Simulation summary

| formula | symmetry | functional | result |
|---|---|---|---|
| RhCo5Ir3 | Imm2 | MACE-MPA-0 (machine-learned potential) | G_Hill 137.3 GPa; E_Hill 347.7 GPa; largest normal-mode wavenumber at the simulation cell's Brillouin-zone center 212.0 cm⁻¹; energy relative to the composition-weighted average of RhCo8 and RhIr8 in their I4/mmm forms 37.46 meV/atom; Voigt-Reuss-Hill Poisson ratio ν_VRH 0.266; longitudinal sound speed in the polycrystalline material 5.514 km/s |
| MgZnSiO4 | Cm | SevenNet-0+D3(BJ) (machine-learned potential) | G_Hill 32.86 GPa; E_Hill 89.42 GPa; Voigt-Reuss-Hill Poisson ratio ν_VRH 0.360; longitudinal sound speed in the polycrystalline material 6.267 km/s; transverse elastic wave velocity in the polycrystal 2.927 km/s; Debye temperature Θ_D from the average sound velocity 438.0 K |